DFT results

r2SCAN+U predicts that tetragonal gallium chromium oxide (GaCr$_2$O$_6$) (P4$_2$/mnm, tetragonal) has a site moments (Cr) of 1.66 μB.
r2SCAN+U gives monoclinic NiSc$_2$B$_4$O$_{10}$ (P2$_1$/c, monoclinic) a site moments (Ni) of 1.67 μB.